{"compound": "Si(100)-(2×1), with one F on each dimer atom", "system": "etch step (*Si)SiF3 + HF(g) → *SiH + SiF4(g) (HF breaking the last Si-Si back bond; once the site has reacted with 2 F2; Ge in place of one of the site's Si neighbours), 1.18 nm² cell", "method": "r2SCAN+rVV10", "ZPE(TS) − ZPE(adsorbed state) [eV]": -0.08, "difference in zero-point vibrational energy between the transition state and the separated reactants [eV]": -0.02, "zero-point vibrational energy correction to the adsorption energy before reaction [eV]": 0.05, "reaction ZPE change, ΔZPE_rxn (separated products minus separated reactants) [eV]": 0.01}
{"compound": "α-cristobalite SiO2(101) with 4.9 single silanols per nm²", "system": "etch step (*O)HfF3 + HF(g) + H2O(g) → *OH + HfF4(g) + H2O(g) (HF breaking the last Hf-O back bond, with H2O as the proton's relay; once the site has reacted with 2 HF; Hf in place of the reacting Si atom; the site also has a dative bond to *OH), 1.63 nm² cell", "method": "r2SCAN+rVV10", "remark": "the reference surface relaxed to a lower form; the saddle covers only a later part of the step", "zero-point correction to the activation barrier (from the start of the path) [eV]": -0.02, "transition-state ZPVE relative to that of the separated reactants [eV]": 0.18}